Simulation summary

PBE gives monoclinic Nb₂Se₅ (C2/m, no. 12) a polycrystalline shear modulus in the Voigt-Reuss-Hill approximation of 9.34 GPa and a VRH Young's modulus of 24.55 GPa.